DFT results

Compound & Case & Functional & Zero-point vibrational energy [eV] \\
\hline
gaseous AlH(OiPr) & name: hydrido(isopropoxo)aluminium & ωB97X-D3(BJ) & 2.844 \\
gaseous GeOF2 & name: difluorooxogermanium & ωB97X-D3(BJ) & 0.203 \\